Calculated properties

Task: estimate the PBEsol result for SrIr2BeB in P4/mmm, #123.
Answer: bulk modulus B 91 GPa

Q: What does r2SCAN+rVV10 give for SiPSe in C2, #5?
A: The bulk modulus B is 29 GPa.

Task: estimate the r2SCAN result for thiospinel CuTi2S4 in Fd-3m, #227.
Answer: bulk modulus B 99 GPa

Task: estimate the r2SCAN+rVV10 result for CaSnTe2 in R-3m, #166.
Answer: bulk modulus B 43 GPa

Q: What does r2SCAN give for TaW in Fd-3m?
A: The bulk modulus B is 259 GPa.

Q: What does r2SCAN+rVV10 give for BaPd3O7 in R-3, #148?
A: The bulk modulus B is 85 GPa.

Task: estimate the r2SCAN+rVV10 result for BaMgI4 in I41/a, #88.
Answer: bulk modulus B 23 GPa

Q: What does r2SCAN give for Sc3ZrO6 in P21/m?
A: The bulk modulus B is 200 GPa.

Q: What does r2SCAN+U give for GaTi15O32 in Pm, #6?
A: The bulk modulus B is 191 GPa.

Q: What does r2SCAN give for Ca2Cu3Be4Al3 in Cmmm, #65?
A: The bulk modulus B is 90 GPa.

Task: estimate the r2SCAN+U result for YBi2SbO6 in P2/c, #13.
Answer: bulk modulus B 70 GPa

Q: What does r2SCAN give for XA-type Fe2CoSi?
A: The bulk modulus B is 216 GPa.

Q: What does r2SCAN give for Ca4YO5 in I4/mmm, #139?
A: The bulk modulus B is 126 GPa.

Q: What does r2SCAN+D4 give for LiBiO2(OH)2 in C2/m, #12?
A: The bulk modulus B is 52 GPa.

Q: What does r2SCAN+rVV10 give for ordered Sn0.125Ge0.5Si0.375 in I-42m, #121?
A: The bulk modulus B is 78 GPa.

Q: What does r2SCAN+rVV10 give for Sr3Yb2As3 in P63/mcm, #193?
A: The bulk modulus B is 45 GPa.

Task: estimate the r2SCAN+rVV10 result for LaPS in Pnma, #62.
Answer: bulk modulus B 77 GPa

Task: estimate the r2SCAN+rVV10 result for tin in I4/mmm, #139.
Answer: bulk modulus B 49 GPa
As measured, Sn (I41/amd) has a bulk modulus of 52 GPa (polycrystal, annealed, commercial purity).

Q: What does r2SCAN give for Mg11Cd6InSe6S12 in P1, #1?
A: The bulk modulus B is 52 GPa.

Task: estimate the r2SCAN+U result for NiU2O6 in P321, #150.
Answer: bulk modulus B 151 GPa

Q: What does r2SCAN give for Fe10BeZn in P4/mmm?
A: The bulk modulus B is 162 GPa.

Task: estimate the r2SCAN+rVV10 result for LaReO4(CO3) in P21, #4.
Answer: bulk modulus B 57 GPa

Task: estimate the PBEsol result for ThFe4P12 in Im-3.
Answer: bulk modulus B 181 GPa

Task: estimate the r2SCAN+U result for Y7Cu16TaO32 in C2, #5.
Answer: bulk modulus B 180 GPa